DFT results

With LDA + Kubo-Greenwood on PBEsol geometries, we obtain for silicon atoms randomly occupying tantalum lattice sites in tantalum(IV) carbide (TaC) [Fm-3m] (24% of Ta sites, equivalent to 12.0 per 100 total lattice sites, no thermal vibrations, isotropic average) (remark: not checked against measurements) a residual resistivity of 92.8 μΩ cm and a residual resistivity per defect concentration of 7.7 μΩ cm per % of sites.

Calculations on splitting of chemisorbed Ta(CH3)2 into adsorbed Ta(CH2)(CH3) and a hydrogen adatom on Al-terminated Al3Ta(110) with rev-vdW-DF2 (remark: the barrier may be too low, as DFT didn't follow the whole path) yield a C-H distance in the transition state (breaking bond) of 1.54 Å, a magnitude of the transition state's imaginary frequency (rigid slab) of 1040 cm-1, a net Bader charge on the adsorbate in the transition state of -0.84 e and a zero-point correction to the forward barrier of -0.12 eV.

Calculations on adsorption system of H2Se on hydroxylated ZrO2(-111) (monoclinic phase), 4.5 bridging OH nm^-2 (coverage 0.75 per nm², reacted: split into SeH (on Zr) and H (on O), 1 Se-H bond opened) with ωB97M-V//r2SCAN+rVV10 (remark: not checked against measurements; other products may be lower) yield a reactive adsorption energy from the gas (negative if exothermic) of -1.28 eV.

Calculations on thermal ALD of RuAl on Al-terminated RuAl(100) from Ru(EtCp)2, then Al(N(CH3)2)3, then H2 (doses: 10 Pa for 2 s then 100 Pa for 10 s then 100 Pa for 10 s, with 5 s purges) with a mean-field microkinetic model on rev-vdW-DF2 (worse than guessing on published processes) (remark: this model missed its lab check; depends on steps whose barriers are unknown; the model has no sink for the precursor's carbon, so any that stays limits growth; the cycles deposit an excess of the co-reactant's metal, with solid C favoured; the co-reactant alone keeps depositing its own metal) yield a net Al growth per cycle (300 °C) of 21 atoms/nm² and a net Ru growth per cycle (300 °C) of 0.00 atoms/nm².